First-principles data

At the rev-vdW-DF2 level, Ti(N(CH3)2)3Cp adsorbed on Si-terminated C54-TiSi2(111) precovered with 7.7 CH3 per nm² (lateral cell area: 1.82 nm²) shows a sum of net atomic Bader charges over the adsorbate of -0.01 e, a work function shift upon adsorption of -0.08 eV and a highest harmonic wavenumber of the adsorbate of 3162 cm⁻¹.
At the DFT-r2SCAN level, interstitial Zn diffusion in MoP (molybdenum monophosphide) in #187 shows a QTAIM (Bader) net atomic charge of Zn at the saddle point of 0.12 e, a Zn magnetic moment at the saddle point of 0 Bohr magnetons, a relaxation volume at the saddle point of 15.2 Å3, a closest Zn-P contact in the saddle-point configuration of 2.24 Å and a closest Zn-Mo contact in the saddle-point configuration of 2.39 Å.